DFT results

Within r²SCAN, the (001) face of SrY2O4 (strontium yttrium oxide) (No. 62) is found to have a surface energy per unit area of 1.01 J/m2.
NaScCl4(010) surface (No. 60) was studied in r²SCAN, where its surface energy per unit area equals 0.19 J/m2.
The (331) surface of MgPt7 (Fm-3m) was studied in r²SCAN, where its surface energy per unit area equals 1.89 J/m2.
Ruddlesden-Popper strontium orthotitanate(001) surface was studied in r2SCAN+rVV10, where its surface energy per unit area equals 0.91 J/m2.
Within r²SCAN, CuNi2O4(111) surface (No. 227) is found to have a surface energy per unit area of 1.29 J/m2.
Within r2SCAN+rVV10, Li2(OH)I(101) surface (No. 62) is found to have a surface energy per unit area of 0.26 J/m2.
Within r2SCAN+rVV10, the (131) surface of Na3Mg2SbO6 (C2/m) is found to have a surface energy per unit area of 1.10 J/m2.
The (11-20) surface of Cs3AuO (P63/mmc) was studied in r²SCAN, where its surface energy per unit area equals 0.14 J/m2.
Mn2Fe5Al(116) surface (No. 139) was studied in r²SCAN, where its surface energy per unit area equals 2.36 J/m2.
Within r2SCAN+U, the (010) surface of Ca2NiWO6 (P21/c) is found to have a surface energy per unit area of 1.17 J/m2.
Within r²SCAN, the (11-3) surface of LiLa2SbO6 (P21/c) is found to have a surface energy per unit area of 1.13 J/m2.
Mn3Co4Si(114) surface (No. 139) was studied in r²SCAN, where its surface energy per unit area equals 2.43 J/m2.
ReGe2(20-1) surface (No. 12) was studied in r²SCAN, where its surface energy per unit area equals 1.29 J/m2.
AgCuZnGeTe4(123) surface (No. 82) was studied in r2SCAN+rVV10, where its surface energy per unit area equals 0.52 J/m2.
Within r²SCAN, ThBi(321) surface (No. 221) is found to have a surface energy per unit area of 0.73 J/m2.
The (110) face of Ag4SiO4 (silver orthosilicate) (No. 86) was studied in r²SCAN, where its surface energy per unit area equals 0.66 J/m2.
Within r²SCAN, the (110) surface of DyTiFe5Co6 (Imm2) is found to have a surface energy per unit area of 2.18 J/m2.
Within GGA-PBEsol, Hf2TaMn3(0001) surface (No. 164) (nonmagnetic calculation) is found to have a surface energy per unit area of 2.84 J/m2.
Within r²SCAN, In4SnS4(110) surface (No. 205) (remark: perhaps lowered by a distortion) is found to have a surface energy per unit area of 0.67 J/m2.
hexagonal barium titanium selenide(11-21) surface was studied in r2SCAN+rVV10, where its surface energy per unit area equals 0.49 J/m2.
Within r²SCAN, Y2GaAs(101) surface (No. 63) is found to have a surface energy per unit area of 0.96 J/m2.
Within r2SCAN+rVV10, the (100) surface of MgHg2ZnTe4 (I-4) (remark: perhaps lowered by a distortion) is found to have a surface energy per unit area of 0.49 J/m2.
NaAsTeO6(0001) surface (No. 163) was studied in r²SCAN, where its surface energy per unit area equals 0.41 J/m2.
L12 Ni3Pt(111) surface (No. 221) was studied in r²SCAN, where its surface energy per unit area equals 1.86 J/m2.
TbMoO4F(010) surface (No. 14) was studied in r²SCAN, where its surface energy per unit area equals 0.50 J/m2.
The (101) surface of kesterite Ag2ZnGeS4 (I-4) was studied in r2SCAN+rVV10, where its surface energy per unit area equals 0.56 J/m2.
Li2MgGeTe4(121) surface (No. 82) was studied in r2SCAN+rVV10, where its surface energy per unit area equals 0.48 J/m2.
Within r2SCAN+rVV10, Na3Cd11(012) surface (No. 71) (remark: perhaps lowered by a distortion) is found to have a surface energy per unit area of 0.59 J/m2.
The (0001) surface of YSb3Te6 (R3m) was studied in r2SCAN+rVV10, where its surface energy per unit area equals 0.18 J/m2.
Within r²SCAN, InAlN2(110) surface (No. 26) is found to have a surface energy per unit area of 1.73 J/m2.
Within r²SCAN, the (231) surface of Nb5Cu4Si4 (I4/m) is found to have a surface energy per unit area of 2.23 J/m2.
Ga2AlAsSe3(001) surface (No. 8) was studied in r²SCAN, where its surface energy per unit area equals 0.50 J/m2.